Calculated properties

crystal & space group & case & theory & remark & result \\
\hline
hexagonal W₄TaC₅ & P6̄m2 & biaxially strained by +3% in the (0001) plane & SevenNet-l3i5 (machine-learned potential) & - & volume 11.2 Å³ per atom \\
monoclinic NiCo₆Rh & Pm & - & DFT (PBE) & doubtful: it includes the strain energy of another functional's geometry & formation energy 0.06 eV per atom \\
In5AlP6 & Cm & -1% uniaxial strain along [001] & DFT (PBEsol) & - & longest distance from P to its first shell of neighbours 2.559 Å; mean transverse strain 0.280 % \\
orthorhombic Sn₂Ag₃Li₃ & Pmm2 & biaxially strained by -1% in the (001) plane & PET-OMAD-S (machine-learned potential) & - & energy relative to the unstrained cell 1.622 meV/atom; mean in-plane stress, positive in tension -1.301 GPa \\
orthorhombic Ni₅CoAuMn & Pmmm & - & DFT (PBEsol) & - & calculated band gap 0.00 eV \\
tetragonal ScTlF₄ & P4/mmm & ε_[001] = +3%, uniaxial & DFT (r2SCAN) & - & energy relative to the unstrained cell 2.531 meV/atom; uniaxial stress, positive in tension 1.862 GPa \\
PtTaS₃Se & - & two-dimensional (2D) nanosheet, both in-plane lattice constants changed by -2% & DFT (PBE) & - & density of states within about 0.2 eV of the Fermi level 0.589 states/eV per atom \\
defect chalcopyrite Ga₂ZnS₄ & I4̄ & - & DFT (PBEsol) & - & lowest optical phonon at the zone centre (negative if imaginary) 104.2 cm⁻¹; mean electronic relative permittivity 6.255; long-wavelength refractive index (mean over directions) 2.501; birefringence (extraordinary less ordinary index) 0.024 \\
rhombohedral Zn₃Cd₂S₄Se & R3m & biaxially strained by -3.6% in the (0001) plane & DFT (PBEsol) & - & strain normal to the (0001) plane 2.553 % \\
tetragonal CoLa₂O₄ & I4/mmm & ferromagnetic (001) planes stacked antiferromagnetically & DFT (PBE) & - & density 7.097 g/cm³; mean distance to the nearest neighbour 2.149 Å \\
hexagonal PbZn₃Te₄ & P6₃mc & - & DFT (PBEsol) & - & bulk modulus 40 GPa \\
orthorhombic HgCsSbSe₃ & Cmc2₁ & biaxially strained by +2% in the (100) plane & DFT-LDA & - & longest distance from Cs to its first shell of neighbours 3.810 Å; strain normal to the (100) plane -1.127 % \\